r2SCAN+rVV10 predicts that GaNiF7 [P21/c] has a bulk modulus of 39 GPa. DFT-r2SCAN gives LuMoP3O12(01-12) surface [R3c] (remark: may be polar) a surface energy of 0.87 J/m2.